Computed values

* hexagonal ZnPtMg (P-62m): r2SCAN nearest neighbours (Pt–Zn) 2.54 Å, nearest neighbours (Mg–Pt) 2.77 Å
* monoclinic CoSc2Sb (P21/m): r2SCAN nearest neighbours (Co–Sb) 2.71 Å, nearest neighbours (Sc–Co) 2.71 Å
* tetragonal Ca7Sb3O2 (I4/mmm): r2SCAN nearest neighbours (Ca–O) 2.35 Å, nearest neighbours (Ca–Sb) 3.17 Å
* UCo2Si2 (I4/mmm): r2SCAN nearest neighbours (Co–Si) 2.29 Å, nearest neighbours (U–Co) 3.05 Å
* monoclinic RuCuKF6 (C2): r2SCAN nearest neighbours (Ru–F) 1.94 Å, nearest neighbours (Cu–F) 1.95 Å, nearest neighbours (K–F) 2.62 Å
* CaRuGa4 (Pmma): r2SCAN nearest neighbours (Ru–Ga) 2.37 Å, nearest neighbours (Ca–Ru) 3.01 Å
* tetragonal Ir2WTi3 (P4/mmm): r2SCAN nearest neighbours (Ti–Ir) 2.67 Å, nearest neighbours (Ti–W) 2.69 Å
* monoclinic TiHfMg2N4 (P2/m): r2SCAN nearest neighbours (Ti–N) 2.11 Å, nearest neighbours (Hf–N) 2.17 Å, nearest neighbours (Mg–N) 2.21 Å